Computed values

Within SevenNet-0 (machine-learned potential), lithium manganese(III) oxide in P2/c (+3% shear strain between [001] and [010]) is found to have a ΔE vs. the undeformed cell of 1.398 meV atom⁻¹ and a shearing stress (τ) of 1.535 GPa.

Within PET-MAD-S 1.6 (machine-learned potential), a nanosheet of arsenic triselenide (-0.8% uniaxial strain along a shortest lattice vector) (remark: doubtful: it relaxed to a cell whose proportions differ from the given one's by over 8%) is found to have a ΔE vs. the undeformed cell of 0.077 meV atom⁻¹ and a uniaxial stress (tension positive) of -0.056 N/m.

A nanosheet of ordered WS1.5Se0.5 (+2% uniaxial strain along a shortest lattice vector) was studied in vdW-DF-cx, where its ΔE vs. the undeformed cell equals 4.768 meV atom⁻¹ and its uniaxial stress (tension positive) equals 2.630 N/m.

Within PBEsol, CdMg2ZnTe4 in P-42m (-1% uniaxial strain along [100]) is found to have a ΔE vs. the undeformed cell of 0.263 meV atom⁻¹ and a uniaxial stress (tension positive) of -0.240 GPa.

Within rigid-ion Morse (force field), titanium orthosilicate in P2 (-3% uniaxial strain along [001]) is found to have a ΔE vs. the undeformed cell of 2.665 meV atom⁻¹ and a uniaxial stress (tension positive) of -1.769 GPa.

2H-copper aluminum oxide (-3.6% biaxial strain in the (0001) plane, other dimensions held) was studied in PET-OMat-S (machine-learned potential), where its ΔE vs. the undeformed cell equals 33.02 meV atom⁻¹ and its average in-plane normal stress (+ tensile, − compressive) equals -15.39 GPa.

SbBN2 in C2/m (+2.4% biaxial strain in the (100) plane, other dimensions held) was studied in rVV10, where its ΔE vs. the undeformed cell equals 18.24 meV atom⁻¹ and its average in-plane normal stress (+ tensile, − compressive) equals 8.218 GPa.

Cd3Br4Cl2 in P-1 (-2.4% biaxial strain in the (100) plane) was studied in r²SCAN+D3(BJ), where its ΔE vs. the undeformed cell equals 7.406 meV atom⁻¹ and its average in-plane normal stress (+ tensile, − compressive) equals -1.677 GPa.

ordered Ge0.5Si0.5O2 in P6_3 (-3% biaxial strain in the (0001) plane) was studied in PBE, where its ΔE vs. the undeformed cell equals 7.954 meV atom⁻¹ and its average in-plane normal stress (+ tensile, − compressive) equals -2.365 GPa.

Within SevenNet-0 (machine-learned potential), Zn2SnGeO6 in R3 (+3% biaxial strain in the (10-10) plane, other dimensions held) is found to have a ΔE vs. the undeformed cell of 22.69 meV atom⁻¹ and an average in-plane normal stress (+ tensile, − compressive) of 10.43 GPa.

Si2GeSn in Pmm2 (+3% biaxial strain in the (001) plane) was studied in r²SCAN, where its ΔE vs. the undeformed cell equals 17.00 meV atom⁻¹ and its average in-plane normal stress (+ tensile, − compressive) equals 3.603 GPa.

HgS in P63mc (+2% uniaxial strain along [11-20]) was studied in SevenNet-l3i5 (machine-learned potential), where its ΔE vs. the undeformed cell equals 1.296 meV atom⁻¹ and its uniaxial stress (tension positive) equals 0.772 GPa.

Within PBE, YIn2N3 in Immm (+1.6% biaxial strain in the (001) plane) is found to have a ΔE vs. the undeformed cell of 6.584 meV atom⁻¹ and an average in-plane normal stress (+ tensile, − compressive) of 5.114 GPa.

HfSnSSe3 in P3m1 (-1% biaxial strain in the (0001) plane) was studied in PBE+D3(BJ), where its ΔE vs. the undeformed cell equals 2.179 meV atom⁻¹ and its average in-plane normal stress (+ tensile, − compressive) equals -1.442 GPa.

Within PBE+D3(BJ), gamma-gallium selenide in R3m (+1% biaxial strain in the (0001) plane) is found to have a ΔE vs. the undeformed cell of 1.453 meV atom⁻¹ and an average in-plane normal stress (+ tensile, − compressive) of 1.061 GPa.

Within PBEsol, cubic Laves phase Au2Pb (+3.6% biaxial strain in the (110) plane, other dimensions held) is found to have a ΔE vs. the undeformed cell of 34.71 meV atom⁻¹ and an average in-plane normal stress (+ tensile, − compressive) of 6.628 GPa.

parkerite-type Pd3Bi2Se2 (-1% biaxial strain in the (100) plane) was studied in PET-OMat-S (machine-learned potential), where its ΔE vs. the undeformed cell equals 0.854 meV atom⁻¹ and its average in-plane normal stress (+ tensile, − compressive) equals -0.600 GPa.

Within MACE-MPA-0 (machine-learned potential), Mg2TiGeO6 in R3 (+1.6% uniaxial strain along [0001]) is found to have a ΔE vs. the undeformed cell of 1.811 meV atom⁻¹ and a uniaxial stress (tension positive) of 3.524 GPa.

NiBrI in R3m (-1.5% biaxial strain in the (0001) plane) was studied in MACE-MPA-0+D3(BJ) (machine-learned potential), where its ΔE vs. the undeformed cell equals 3.501 meV atom⁻¹ and its average in-plane normal stress (+ tensile, − compressive) equals -1.533 GPa.

Within LDA, ordered HgSe0.4Te0.6 in C2 (+3% biaxial strain in the (001) plane, other dimensions held) is found to have a ΔE vs. the undeformed cell of 21.00 meV atom⁻¹ and an average in-plane normal stress (+ tensile, − compressive) of 3.500 GPa.

cubic silicon nitride (-1.6% biaxial strain in the (001) plane) was studied in PBEsol (remark: doubtful), where its ΔE vs. the undeformed cell equals 8.261 meV atom⁻¹.

KBe2BO3F2 in R-3c (+2.4% uniaxial strain along [0001], other dimensions held) was studied in PBEsol, where its ΔE vs. the undeformed cell equals 0.333 meV atom⁻¹ and its uniaxial stress (tension positive) equals 0.695 GPa.

GeSi3 in P2/m (+1% uniaxial strain along [100], other dimensions held) was studied in PET-OMAD-S (machine-learned potential), where its ΔE vs. the undeformed cell equals 1.131 meV atom⁻¹ and its uniaxial stress (tension positive) equals 1.750 GPa.

dolomite CaMgC2O6 in R-3 (-2.4% biaxial strain in the (0001) plane) was studied in r²SCAN+rVV10, where its ΔE vs. the undeformed cell equals 8.958 meV atom⁻¹ and its average in-plane normal stress (+ tensile, − compressive) equals -5.562 GPa.

cupric oxide in P4_2/mmc (+4.5% biaxial strain in the (100) plane) was studied in SevenNet-0 (machine-learned potential), where its ΔE vs. the undeformed cell equals 31.45 meV atom⁻¹ and its average in-plane normal stress (+ tensile, − compressive) equals 10.25 GPa.

ordered Zr0.25Ti0.75Si2 in Amm2 (+1.5% uniaxial strain along [100], other dimensions held) was studied in PBEsol, where its ΔE vs. the undeformed cell equals 3.138 meV atom⁻¹ and its uniaxial stress (tension positive) equals 4.436 GPa.

wurtzite aluminum arsenide (-1.5% biaxial strain in the (0001) plane) was studied in GFN1-xTB (tight binding), where its ΔE vs. the undeformed cell equals 4.357 meV atom⁻¹ and its average in-plane normal stress (+ tensile, − compressive) equals -2.203 GPa.

osmium sesquisilicide in Pbcn (+3% biaxial strain in the (001) plane, other dimensions held) was studied in PET-MAD-S 1.6 (machine-learned potential), where its ΔE vs. the undeformed cell equals 34.31 meV atom⁻¹ and its average in-plane normal stress (+ tensile, − compressive) equals 12.51 GPa.

Within PBE+D3(BJ), Ge2CO2 in I-4m2 (-2.4% biaxial strain in the (001) plane) is found to have a ΔE vs. the undeformed cell of 12.76 meV atom⁻¹ and an average in-plane normal stress (+ tensile, − compressive) of -7.062 GPa.

sodium tetrafluoroaurate in I4/mcm (+1% biaxial strain in the (110) plane) was studied in PBEsol, where its ΔE vs. the undeformed cell equals 0.614 meV atom⁻¹ and its average in-plane normal stress (+ tensile, − compressive) equals 0.674 GPa.

Within r²SCAN, NASICON-type RbSn2P3O12 (+1.6% uniaxial strain along [0001]) is found to have a ΔE vs. the undeformed cell of 1.323 meV atom⁻¹ and a uniaxial stress (tension positive) of 2.137 GPa.

ordered Na0.8Li0.2Br in I4/mmm (-0.5% uniaxial strain along [001]) was studied in r²SCAN, where its ΔE vs. the undeformed cell equals 0.090 meV atom⁻¹ and its uniaxial stress (tension positive) equals -0.228 GPa.